First-principles data

Q: What does r2SCAN and r2SCAN+rVV10 give for Ba<sub>2</sub>In<sub>5</sub>As<sub>5</sub> [Pnma]?
A: The ε(0) is 21.7.

Task: estimate the HSE06 hybrid DFT result for scheelite-type CaMoO<sub>4</sub>.
Answer: high-frequency dielectric constant 3.57, real part of the refractive index 1.89, birefringence Δn 0.003, electronic zero-frequency reflectivity R(0) 0.095 and clamped-ion polarisability 8.57 Å³ per formula unit
As measured, CaMoO4 (I41/a) has a refractive index of 1.974 (powellite, tetragonal, at 589 nm) and a size of the birefringence of 0.011 (powellite, at 589 nm).

Task: estimate the r2SCAN meta-GGA result for W2C [P-31m].
Answer: mean linear CTE at 300 K 5.5 10⁻⁶/K, average linear thermal expansion coefficient between 300 and 1000 K 6.3 10⁻⁶/K, fully quasi-harmonic thermal expansion coefficient at 300 K 5.7 10⁻⁶/K, electronic part of the thermal expansion 0.1 10⁻⁶/K, Gruneisen constant at 300 K 2.13 and thermal pressure coefficient at 300 K 5.7 MPa/K
As measured, W2C (phase not stated) has a linear thermal expansion coefficient of 4 10⁻⁶/K (298 to 1273 K).

Q: What does r2SCAN+rVV10 give for CaLaPS [R3m]?
A: The vibrational free energy at 50 K is 33 meV per atom, the vibrational free energy at 100 K is 30 meV per atom, the vibrational free energy at 200 K is 14 meV per atom, the vibrational free energy at 298 K is -14 meV per atom, the vibrational free energy at 600 K is -140 meV per atom and the vibrational free energy at 1000 K is -367 meV per atom.